Task: estimate the PBE0-D3(BJ) result for the gas-phase reaction HCOOH → HCO + OH (remark: not checked against measurements).
Answer: molar reaction enthalpy at 298 K 454.8 kJ mol⁻¹ and entropy change of the reaction at 298 K and 1 bar 160 J/(mol K)

Task: estimate the PW6B95-D3(BJ)//ωB97X-D3(BJ) result for the gas-phase ligand exchange SiH3N(CH3)2 + Al(C2H5)3 → SiH3CH2CH3 + Al(N(CH3)2)(C2H5)2 (remark: not checked against measurements).
Answer: ΔH of reaction at 298 K -53.4 kJ mol⁻¹

Q: What does r²SCAN+rVV10//PBE0-D3(BJ) give for the gas-phase reaction cyclo[C(CH3)(SiCl3)CHCHCHCH] → cyclo[C(SiCl3)CHCHCHCH] + CH3 (remark: not checked against measurements)?
A: The molar reaction enthalpy at 298 K is 267.9 kJ mol⁻¹.

Q: What does PW6B95-D3(BJ)//ωB97X-D3(BJ) give for the gas-phase protolysis ScCp3 + HCOOH → Sc(HCOO)Cp2 + CpH (remark: the same calculation in ωB97M-V missed its lab check on transition metals' reaction enthalpies)?
A: The ΔH of reaction at 298 K is -112.7 kJ mol⁻¹.

Q: What does PBE0-D3(BJ)//ωB97X-D3(BJ) give for the gas-phase reaction Hf(CH3O)3Cp + SiH(OSiH3)3 → Hf(Si(OSiH3)3)(CH3O)2Cp + CH3OH (second reactant: a molecular model of a hydride; surface modeled: silica) (remark: not checked against measurements)?
A: The ΔH of reaction at 298 K is 131.8 kJ mol⁻¹.

Q: What does PBE0-D3(BJ) give for the gas-phase reaction CHCCHCCCHCHO → CHCCHCCCHCO + H (remark: not checked against measurements)?
A: The molar reaction enthalpy at 298 K is 292.2 kJ mol⁻¹ and the entropy change of the reaction at 298 K and 1 bar is 122 J/(mol K).

Task: estimate the PBE0-D3(BJ) result for the gas-phase reaction BH2N(C(CH3)(NCH(CH3)2))(CH(CH3)2) → BH2N(C(CH3)(NCHCH3))(CH(CH3)2) + CH3 (remark: not checked against measurements).
Answer: molar reaction enthalpy at 298 K 306.4 kJ mol⁻¹ and entropy change of the reaction at 298 K and 1 bar 169 J/(mol K)

Task: estimate the r²SCAN-D4//PBE0-D3(BJ) result for the gas-phase reaction AlHF2 → AlHF + F (remark: not checked against measurements).
Answer: molar reaction enthalpy at 298 K 643.7 kJ mol⁻¹